Calculated properties

When a Mg2Ni2Ta2O9(110) slab (Pbcn) is calculated with r²SCAN+U, the surface energy per unit area is 1.3 J/m2.
When an AgBi2TaO4(TeO3)2(110) slab (P-1) is calculated with DFT (r2SCAN), the surface energy per unit area is 0.3 J/m2.
When a Zr2IrAu2Zn(011) slab (Amm2) is calculated with DFT (LDA), the surface energy per unit area is 1.9 J/m2.
We ran DFT (r2SCAN) on a TlAgCd2Se2S2(001) slab (Fmm2) and found that its surface energy per unit area is 0.4 J/m2.
We ran DFT (r2SCAN) on the (221) surface of La8GaAl7O24 (Pm-3m) and found that its surface energy per unit area is 2.0 J/m2.
We ran DFT (r2SCAN) on a TiRuB3(0001) slab (R-3m) and found that its surface energy per unit area is 2.3 J/m2.
When the (20-25) surface of NbMnCo3Si (R3m) is calculated with DFT (r2SCAN), the surface energy per unit area is 2.6 J/m2.
We ran DFT (r2SCAN) on a TlSrPb3V3O12(001) slab (P-1) and found that its surface energy per unit area is 0.3 J/m2.
We ran DFT (r2SCAN) on a Zr6Pd2Hg(109) slab (I4/mmm) and found that its surface energy per unit area is 1.6 J/m2.
When a Lu8O11(113) slab (P-1) is calculated with DFT (r2SCAN), the surface energy per unit area is 1.1 J/m2.
When a Hf3Pt(110) slab (Pm-3n) is calculated with DFT (r2SCAN), the surface energy per unit area is 2.1 J/m2.
We ran DFT (r2SCAN) on a MgCuGa2(110) slab (Pnma) and found that its surface energy per unit area is 0.8 J/m2.
When a Rh9As8(111) slab (Fm-3m) is calculated with r²SCAN+rVV10, the surface energy per unit area is 0.9 J/m2.
We ran r²SCAN+rVV10 on a Heusler Ru2HfSn(111) slab and found that its surface energy per unit area is 3.0 J/m2.
When a L12 MgAg3(100) slab is calculated with DFT (r2SCAN), the surface energy per unit area is 1.0 J/m2.
We ran DFT (r2SCAN) on a RhSnCl5(10-2) slab (P2_1/c) and found that its surface energy per unit area is 0.0 J/m2.